Calculated properties

Calculations on CaNiBN (P4/nmm) with DFT-r2SCAN yield an optical dielectric constant (real part, 633 nm) of 5.2 and an absorptive part ε$_2$ of the complex permittivity for 633 nm light of 12.
Calculations on trigonal La-Sc-Pd-Sn compound LaScPd$_2$Sn$_2$ (No. 164) with DFT-r2SCAN yield a mean La Bader volume of 24.2 Å3, a mean Sc Bader volume of 11.4 Å3, a mean Pd Bader volume of 23.9 Å3 and a mean Sn Bader volume of 26.3 Å3.
Calculations on triclinic Ag$_2$Mn$_3$(P$_2$O$_7$)$_2$ (No. 2) with r²SCAN+U yield a n(O 2p) per atom summed over filled states of 5.1 and a barycentre of the filled part of the O 2p band referenced to the valence band edge E$_v$ of -4.21 eV.
With r²SCAN shifted to the HSE06 gap, we obtain for tetragonal CeNCl (No. 129) a theoretical blueshift of the absorption onset from the bandgap of 0.12 eV, a direct absorption edge (α = 10 μm⁻¹) of 2.63 eV, an optical absorption coefficient for vertical transitions at a wavelength of 589 nm of 0.00 per μm and an ideal PCE at 0.5 μm absorber thickness (direct transitions only) of 10.2 %.
Calculations on Mg3Cu2Zn7 (R-3m) with DFT-r2SCAN yield a hyperbolic bandwidth of 0.00 eV and an average interband ε₂ between 800 and 2500 nm of 68.
Calculations on orthorhombic Sr$_3$Rh$_4$As$_4$ (strontium rhodium arsenide) (No. 47) with DFT-r2SCAN yield a DOS at the Fermi level of 0.45 per eV per atom.
With r²SCAN+U, we obtain for trigonal Rb$_3$Mg$_2$PuCl$_9$ (rubidium magnesium plutonium chloride) (No. 164) a mean Rb Bader volume of 30.0 Å3, a mean Mg Bader volume of 5.5 Å3, a mean Pu Bader volume of 23.0 Å3 and a mean Cl Bader volume of 33.3 Å3.
With DFT-r2SCAN, we obtain for iridium-193 Mössbauer spectra of monoclinic Sc$_3$Ir$_7$P$_4$ (scandium iridium phosphide) (No. 12) a site-averaged isomer shift δ$_{IS}$ (rel. to Ir metal) of -0.27 mm/s.
With r²SCAN+rVV10, we obtain for C2H7IN6 (Pna21) a mean C Bader volume of 7.5 Å3, a mean H Bader volume of 4.7 Å3, a mean N Bader volume of 13.5 Å3 and a mean I Bader volume of 56.9 Å3.
With DFT-r2SCAN, we obtain for Sc2S3 (R-3) a mean Sc Bader volume of 10.1 Å3 and a mean S Bader volume of 29.5 Å3.
Calculations on monoclinic SrMn$_2$F$_6$ (strontium manganese fluoride) (No. 12) with r²SCAN+U yield a volume per atom of 16 A^3/atom.
With r²SCAN+U, we obtain for rhombohedral MgNiAl$_4$O$_8$ (magnesium nickel aluminum oxide) (No. 160) an average net Bader charge per Mg atom of 1.74 e, an average net Bader charge per Ni atom of 1.29 e, an average net Bader charge per Al atom of 2.58 e and an average net Bader charge per O atom of -1.67 e.